formula & system & method & remark & result \\
\hline
aqueous reaction in which F⁻ breaks the Ge-Ge bond of the Ge model cluster GeH$_2$(GeH$_3$)-GeH$_3$ & adduct-free direct pathway, 1 M etchant, 2 added explicit waters & ωB97M-V/C-PCM//B3LYP-D4 & this method missed its lab check; ωB97M-V's barriers for Ge and SiGe are far above those from measured etch rates & free energy of activation ΔG$_{act}$ (25 °C, max. rise from reactants or any prior minimum) 135.5 kJ/mol; log10 of the reaction rate per bond in 1/s from the Eyring equation at 25 °C with 1 M etchant -10.9 \\
a free-standing (111) film of 8 cation layers cut from polar orthorhombic (Pca21) HfO2 & polar axis c, with 4 × (O replaced by 2 F) on each face per 45 Å² cell & one-shot HSE06 on r2SCAN+rVV10 orbitals and geometries & not checked against measurements; includes the effect of the field from its faces' net charge & excess energy normalised to surface area, averaged over both sides, taking the crystal and free HF and H$_2$O at 0 K as zero -0.878 J/m²; E$_{form}$ referenced to monoclinic P21/c bulk and free molecular HF and H$_2$O at 0 K -81.9 meV per cation \\
α-cristobalite SiO2(101) with 4.9 single silanols per nm² & reaction O-Fe(iPr-amd)* + H2O + H2O → O-Fe(OH)* + HiPr-amd + H2O (co-reactant's ligand exchange; following O-H* + Fe(iPr-amd)2 → O-Fe(iPr-amd)* + HiPr-amd; the grafted Fe is bonded to one O and one OH of the surface; iPr-amd = N,N'-diisopropylacetamidinato), 1.63 nm² cell & r2SCAN+rVV10 & - & d(H–O) at the TS (bond formed) 1.28 Å; d(H–N) at the TS (bond formed) 1.24 Å; d(Fe–O) at the TS (bond formed) 1.99 Å; R(O-H) in the transition-state geometry, shorter of the two bonds broken 1.15 Å; transition-state interatomic distance of the O–H bond broken in the reaction, larger of two values 1.26 Å; R(Fe-N) in the transition-state geometry, shorter of the two bonds broken 2.05 Å \\
Si$_2$H$_6$* → SiH$_3$SiH$_2$* + H* on Cl-precovered Ni/Si-terminated NiSi(111) (6.9 Cl/nm²) & supercell area of 1.16 nm² & harmonic transition-state theory on rev-vdW-DF2 & this method missed its lab check on clean surfaces' barriers; the layer rearranges into a higher form than its reference, and a lower one may exist; the surface itself rearranges & log₁₀(k_−1/s⁻¹), reverse step, per site with θ = 1 for each reacting adsorbate, T = 300 °C 9.0 \\